Computed values

chalcopyrite AgAlS2 [I-42d], -1.2% biaxial strain in the (110) plane
functional: PBEsol
E_strained − E_unstrained: 2.104 meV per atom
half-trace of the in-plane stress tensor (compression negative): -1.335 GPa

MgHg2ZnTe4 [#156], +3.38% shear strain between [11-20] and [0001]
functional: HSE06
calculated Eg^dir: 0.851 eV
E_strained − E_unstrained: 1.609 meV per atom
shear stress τ: 0.455 GPa